DFT results

crystal, system, functional, remark, result
amorphous In-Ga-Zn oxide (In:Ga:Zn = 1:4:1), "O atom (bonded to 2 Ga and 1 Zn; 3.26 Å from the defect) at interstitial H (charge +1; as a hydroxyl; nearest metals Ga at 2.4 Å, In at 2.7 Å, Ga at 3.0 Å, Zn at 3.1 Å and Ga at 3.4 Å)", HSE06 on r2SCAN geometries, such values missed their lab check; a learned potential made the glass, C_Q(¹⁷O) 4.92 MHz
amorphous In-Ga oxide (In:Ga = 1:2), "O atom (bonded to 1 In and 2 Ga; 2.54 Å from the defect) at an O vacancy holding one H (charge +1; as H on metal; the missing O was bonded to 1 In and 2 Ga; nearest metals Ga at 1.8 Å, Ga at 1.9 Å, In at 2.1 Å, Ga at 3.0 Å and Ga at 3.3 Å)", LAK on r2SCAN geometries, such values missed their lab check; a learned potential made the glass, C_Q(¹⁷O) 4.38 MHz
amorphous Ga2O3, "O atom (bonded to 3 Ga at 1.83 to 2.01 Å), defect-free, quenched sample 5", r2SCAN with semicore states, such values missed their lab check; a learned potential made the glass, C_Q(¹⁷O) 5.89 MHz
In-Zn-O in the amorphous phase (In:Zn at. ratio 1:2), "O atom (bonded to 3 In and 1 Zn; 3.19 Å from the defect) at interstitial H (charge -1; as a hydroxyl; nearest metals In at 2.5 Å, In at 2.6 Å, In at 2.8 Å, In at 2.9 Å and In at 3.3 Å)", r2SCAN, "such values missed their lab check; a learned potential made the glass; metals trap two of the electrons, and in HSE06 such forms are almost never as stable as charge +1; includes a lasting rearrangement of the glass", C_Q(¹⁷O) -2.80 MHz; quadrupole asymmetry parameter η 0.75